Computed values

FePt₂Ga [I4/mmm, #139], neutral Ga_{Fe}, 32-atom host supercell, chemical potentials taken from the elemental phases by DFT (PBEsol) -> formation energy -0.57 eV
LaScAl₄ [C2/m, #12], neutral V_{Sc}, 36-atom host supercell, chemical potentials taken from the elemental phases by DFT (r2SCAN) -> formation energy 1.58 eV
AuInTe₂ [Pbcn, #60], neutral V_{Au}, 32-atom host supercell, chemical potentials taken from the elemental phases by rVV10 (remark: doubtful) -> formation energy 0.53 eV
FeNiAs [P31m, #157], neutral V_{As} (next to 6 Fe and 3 Ni), 27-atom host supercell, chemical potentials taken from the elemental phases by BEEF-vdW (remark: not the ground state; doubtful: it includes the strain energy of another functional's geometry) -> formation energy 1.62 eV
PtSeTe [P3̄m1, #164], neutral V_{Pt} (next to 6 Te), 36-atom host supercell, chemical potentials taken from the elemental phases by r2SCAN+D3(BJ) -> formation energy 2.57 eV
In₅Al₂Sb₇ [P1, #1], neutral Sb_{In} (site 2 of 3), 42-atom host supercell, chemical potentials taken from the elemental phases by PBEsol+D3(BJ) (remark: doubtful: it includes the strain energy of another functional's geometry) -> formation energy 1.28 eV
ScNi₆P₄ [P6̄m2, #187], neutral V_{Ni} (11-fold site), 33-atom host supercell, chemical potentials taken from the elemental phases by MACE-MPA-0 (machine-learned potential) -> formation energy 1.26 eV
Ba₂Ti₂O₅ [P4/mmm, #123], neutral Tiᵢ, 36-atom host supercell, chemical potentials taken from the elemental phases by MACE-MPA-0 (machine-learned potential) -> formation energy 3.92 eV
NbRhCo₄ [F4̄3m, #216], neutral Nᵢ, 24-atom host supercell, chemical potentials taken from the elemental phases by DFT (PBEsol) -> formation energy 0.68 eV
AgAlSiTe₄ [I4̄, #82], neutral Te_{Ag}, 35-atom host supercell, chemical potentials taken from the elemental phases by r2SCAN+rVV10 (remark: doubtful: it includes the strain energy of another functional's geometry) -> formation energy 1.95 eV
PbSnSTe [P1̄, #2], neutral Hᵢ, 32-atom host supercell, chemical potentials taken from the elemental phases by DFT (r2SCAN) (remark: doubtful) -> formation energy 1.13 eV
ordered TiCoCuGa₀.₅Al₀.₅ [P4̄m2, #115], neutral Ga_{Cu}, 32-atom host supercell, chemical potentials taken from the elemental phases by r2SCAN+SOC (remark: doubtful: it includes the strain energy of another functional's geometry) -> formation energy 0.02 eV
Al₃As₂Sb [Pm, #6], neutral V_{Sb} (site 1 of 2), 48-atom host supercell, chemical potentials taken from the elemental phases by DFT (PBEsol) -> formation energy 2.94 eV
Hf₂ZrIrAu₂Al₃ [Amm2, #38], neutral Hf_{Al} (site 2 of 2), 36-atom host supercell, chemical potentials taken from the elemental phases by DFT (r2SCAN) -> formation energy 1.25 eV
ZrAuAl₂ [P4/mmm, #123], neutral V_{Al}, 32-atom host supercell, chemical potentials taken from the elemental phases by r2SCAN+D3(BJ)+SOC -> formation energy 2.16 eV
HgB₂SnO₆ [R3̄, #148], neutral V_{B}, 40-atom host supercell, chemical potentials taken from the elemental phases by DFT (r2SCAN) -> formation energy 10.91 eV
CdSnSiO₅ [C2/c, #15], neutral V_{Cd}, 48-atom host supercell, chemical potentials taken from the elemental phases by DFT (r2SCAN) -> formation energy 6.13 eV
K₃Cu₂O₄ [Cmcm, #63], neutral V_{K} (6-fold site), 36-atom host supercell, chemical potentials taken from the elemental phases by r2SCAN+D3(BJ) (remark: doubtful: it includes the strain energy of another functional's geometry) -> formation energy 2.42 eV
Sc2NiIn [P4/mmm], neutral In vacancy, 32-atom cell, from the pure elements by DFT (PBEsol) -> formation energy 2.06 eV
NaBiHf2O6 [R3], neutral Na-on-Hf antisite (site 2 of 2), 40-atom cell, from the pure elements by r2SCAN+rVV10 -> formation energy 10.68 eV
LiScC₂O₆ [R3̄, #148], neutral Cᵢ, 30-atom host supercell, chemical potentials taken from the elemental phases by DFT (PBEsol) -> formation energy 4.43 eV
TaCo₄Cu [F4̄3m, #216], neutral Cu_{Co}, 24-atom host supercell, chemical potentials taken from the elemental phases by DFT (PBEsol) -> formation energy 0.34 eV
Sr4SbP2 [I-42d], neutral P vacancy, 28-atom cell, from the pure elements by DFT (PBEsol) -> formation energy 0.30 eV
Nb₁₂MoAl₃ [Pmmm, #47], neutral V_{Nb} (site 5 of 5), 32-atom host supercell, chemical potentials taken from the elemental phases by hybrid DFT (HSE06) (remark: doubtful: it includes the strain energy of another functional's geometry) -> formation energy 3.08 eV
Mg2Si [P4/nmm], neutral O interstitial, 24-atom cell, Mg-rich by MACE-MPA-0 (machine-learned potential) -> formation energy -3.95 eV
CrGa4 [Im-3m], neutral Cr vacancy, 25-atom cell, Ga-rich by DFT (r2SCAN) -> formation energy 2.77 eV
Sr₈Pd₅Au [I4̄, #82], neutral Au_{Pd} (site 2 of 2), 28-atom host supercell, chemical potentials taken from the elemental phases by DFT (r2SCAN) -> formation energy -0.39 eV
RhZn2Ga [P63/mmc], neutral Rh-on-Ga antisite, 32-atom cell, from the pure elements by DFT (PBEsol) (remark: doubtful) -> formation energy -0.16 eV
Ca₂Rh₄InSb₃ [P4̄m2, #115], neutral V_{Rh} (site 2 of 3), 30-atom host supercell, chemical potentials taken from the elemental phases by DFT (PBEsol) -> formation energy 1.11 eV
Li₂PdBr₆ [P3̄1m, #162], neutral V_{Br}, 27-atom host supercell, chemical potentials taken from the elemental phases by rVV10 -> formation energy 1.32 eV
Ga₂AlAs₂Sb [Pm, #6], neutral V_{Ga} (site 4 of 4), 24-atom host supercell, chemical potentials taken from the elemental phases by PET-OMat-S (machine-learned potential) -> formation energy 2.26 eV
YScGa₂N₄ [P2/m, #10], neutral N_{Sc}, 32-atom host supercell, chemical potentials taken from the elemental phases by OFR2 (remark: doubtful: it includes the strain energy of another functional's geometry) -> formation energy 6.76 eV